First-principles data

HISS gives a peroxo species hosting self-trapped holes (charge state +2) in amorphous In-Ga-Zn-O (cation composition 5:1:6) (remark: a learned potential made the glass; not checked against measurements, and a related check on crystals missed) a standard deviation over sites at the top of the valence band of the transition level (+2/0) of 0.13 eV and a standard deviation over sites at the top of the valence band of the transition level above valence band (+2/0) of 0.11 eV.
HISS gives the +2 charge state of a peroxide created by self-trapping of holes in a-In-Ga-O (In-to-Ga ratio of 2 to 1) (remark: a learned potential made the glass; not checked against measurements, and a related check on crystals missed) a standard deviation over sites at the top of the valence band of the transition level (+2/0) of 0.11 eV and a standard deviation over sites at the top of the valence band of the transition level above valence band (+2/0) of 0.06 eV.